Formula  Symmetry  System  Functional  Result
Heusler Ru2TiSn  Fm-3m  -  DFT-r2SCAN  density 10.02 g/cc; energy above the convex hull of competing phases -137 meV atom⁻¹; cohesion energy 5.78 eV/atom
LiTbPt2  Fm-3m  -  DFT-PBEsol  cell volume per atom 17.5 Å³ per atom
Mn2NH  P4/mmm  compare: elements  DFT (LDA)  calculated LDA band gap 0.00 eV
AgP8I  #2  -  DFT-r2SCAN  mh* along the heaviest direction 29.25 m_0; energy separation to the next band at the valence band maximum 0.20 eV; minimum energy separation to the next conduction band for states near the CBM 0.23 eV; closest approach in energy of the top valence band to the next lower band around the VBM 0.00 eV; magnitude of the exchange splitting of the conduction band edge 0.00 eV; abs(Ev↑ − Ev↓) 0.00 eV